At the r2SCAN level, C-site S at the C-core 90° partial (Shockley type, basal plane) in SiC (silicon carbide) [P63mc, No. 186] (4H polytype, Burgers vector 1/3⟨1-100⟩, line along ⟨11-20⟩, glide plane (0001), core structure: glide set, with the double-period reconstruction, one defect per 12.3 Å of line) shows a distance between sulfur and its closest atom in the bulk, charge +2 of 2.18 Å and a Lowdin charge of S, bulk defect in charge state +2 of 0.00 e. At the r2SCAN level, N-site S at a c-type TSD in GaN (gallium(III) nitride) [P63mc, No. 186] (b = [0001], u = [0001], lowest-energy core of those found, linear defect density 1/(10.4 Å)) shows a nearest-neighbor distance of S at the dislocation core, charge state +1 of 1.7 Å, a net atomic charge of S at the dislocation core from Löwdin population analysis, charge state +1 of 0.36 e, a distance r from the core center, most stable site, charge state +1 of 0.3 Å and a Voronoi excess volume, before segregation, of its most favourable core site at charge +1 of -3.9 %. According to PBEsol, interstitial S at the 60° dislocation with Burgers vector b = 1/2⟨110⟩ in Ir (iridium) [Fm-3m, No. 225] (b = 1/2⟨110⟩, ξ ∥ ⟨110⟩, (111) glide plane, defect repeated periodically every 8.1 Å along the line) has a dNN(S) at the dislocation core of 2.2 Å, a Löwdin atomic charge of S at the dislocation core of 0.24 e, a lowest-energy site to core center distance of 5.3 Å and a percentage excess in Voronoi volume at its preferred site in the pristine core of 5.9 %. According to r2SCAN, sulfur on the arsenic sublattice at the As core of an undissociated 60° perfect dislocation in GaAs (gallium(III) arsenide) [F-43m, No. 216] (Burgers vector 1/2⟨110⟩, line along ⟨110⟩, glide plane (111), core structure: glide set, with a 5/7 ring and a single period, one defect per 16.0 Å of line) has a nearest-neighbor distance of S at the dislocation core, charge state +1 of 2.37 Å, a net atomic charge of S at the dislocation core from Löwdin population analysis, charge state +1 of -0.08 e, a distance r from the core center, most stable site, charge state +1 of 3.8 Å and a Voronoi excess volume, before segregation, of its most favourable core site at charge +1 of -7.4 %. At the PBEsol level, S interstitial at the 1/2⟨111⟩ 71° mixed dislocation in W (tungsten) [Im-3m, No. 229] (b = 1/2⟨111⟩, ξ ∥ ⟨111⟩, (110) glide plane, defect repeated periodically every 8.2 Å along the line) shows a dNN(S) at the dislocation core of 2.26 Å, a Löwdin atomic charge of S at the dislocation core of 0.18 e, a lowest-energy site to core center distance of 1.6 Å and a percentage excess in Voronoi volume at its preferred site in the pristine core of 7.0 %. According to r2SCAN, S solute atom at an Ti lattice site near the I2 SF on (0001) of Ti (titanium) [P63/mmc, No. 194] (remark: this method probably overstates the magnetism) has a d_min(S–X) at the site nearest the fault plane, X = any neighboring atom of 2.78 Å, a dNN(S) far from the fault of 2.583 Å and a V_rel (far from the fault) of -7.7 Å^3. According to PBEsol, S interstitial at the 1/2⟨110⟩ edge dislocation in Cu (copper) [Fm-3m, No. 225] (b = 1/2⟨110⟩, ξ ∥ ⟨112⟩, (111) glide plane, defect repeated periodically every 8.7 Å along the line) has a bulk value of the shortest S bond length of 2.07 Å and a Lowdin charge of S, bulk of -0.62 e. According to r2SCAN, S_i at the interstitial-type Frank partial in Si (silicon) [Fd-3m, No. 227] (Burgers vector 1/3⟨111⟩, line along ⟨110⟩, fault plane (111), core structure: 5/7 ring, with every atom fourfold, one defect per 15.4 Å of line) has a nearest-neighbor distance of S at the dislocation core, charge state 0 of 2.11 Å, a net atomic charge of S at the dislocation core from Löwdin population analysis, charge state 0 of -0.26 e, a distance r from the core center, most stable site, charge state 0 of 2.4 Å and a Voronoi excess volume, before segregation, of its most favourable core site at charge 0 of 2.4 %.